WRuO5 (P4/mmm) | r2SCAN meta-GGA (remark: doubtful: it includes the strain energy of another functional's geometry) | heat of formation: -1.45 eV atom⁻¹
Be2HgCdS4 (P3m1) | optB88-vdW | calculated lowest direct bandgap: 0.722 eV
Ni3PtGeSi3 (Pm) | GGA-PBE | total DOS at the Fermi energy: 0.315 states/eV per atom
GaP (R-3m) | GGA-PBE | calculated energy band gap: 0.80 eV [experiment: GaP (F-43m): band gap 2.25 eV (p-type)]